First-principles data

[r2SCAN] Hf2TaFe3 (P4/mmm): bulk modulus = 176 GPa
[r2SCAN] tetragonal Zn5V4 (I4/mmm): bulk modulus = 114 GPa